First-principles data

Task: estimate the DFT-LDA result for perovskite BaTiO3 with 2 Ca for Ba and 2 Hf for Ti in 8 formula units (one quasi-random cell, stress-free) (remark: not checked against measurements).
Answer: excess energy over a mechanical mixture of 0.75 perovskite BaTiO$_{3}$ and 0.25 perovskite CaHfO$_{3}$ 143.4 meV per formula unit

Q: What does r2SCAN meta-GGA give for an In atom (bonded to 5 O; 3.73 Å from the defect) at an O vacancy holding one H (charge -1; as H on metal; the missing O was bonded to 2 Ga; nearest metals Ga at 1.9 Å, Ga at 2.3 Å, Zn at 2.6 Å, Ga at 2.9 Å and Zn at 3.0 Å) in amorphous multicomponent oxide with In, Ga and Zn cations in a mole ratio of 1:4:1 (remark: such values missed their lab check, which had only other elements; a learned potential made the glass; metals trap two of the electrons, and in HSE06 such forms are almost never as stable as charge +1)?
A: The ¹¹⁵In C_Q is 183 MHz and the electric field gradient asymmetry parameter is 0.71.

Q: What does optB88-vdW//rev-vdW-DF2 give for the reaction hfac* → CF2C(O)CHC(CF3)O* + F* on Al/Cu-terminated η2-CuAl(001) (axes b < c < a) (hfac: hexafluoroacetylacetonate) (remark: not checked against measurements)?
A: The Δ$_{r}$E for separately adsorbed species is -1.96 eV.

Q: What does r2SCAN meta-GGA give for an O atom (bonded to 1 In and 2 Ga at 1.81 to 2.13 Å) in amorphous In-Ga oxide (In:Ga = 3:1) (defect-free, quenched sample 8) (remark: such values missed their lab check; a learned potential made the glass)?
A: The nuclear quadrupole coupling constant C_Q of ¹⁷O is 6.12 MHz and the electric field gradient asymmetry parameter is 0.24.